DFT-HSE06 predicts that CaNbO₄ [P2₁/c, No. 14] has a V/N of 12.6 Å3/atom.